Calculated properties

triclinic GaAlAg2Cl2Br6 (P1, triclinic)
functional: r²SCAN
energy of mixing from AgGaClBr3 and AgAlClBr3 in the P1 structure: 0.056 meV/atom